Calculated properties

crystal; symmetry; functional; remark; alloy formation enthalpy from the Pm parent compounds W3MoTe8 and W3MoSe8 [meV/atom]
monoclinic W3MoTe7Se; Pm; LDA; doubtful: it includes the strain energy of another functional's geometry; 20.30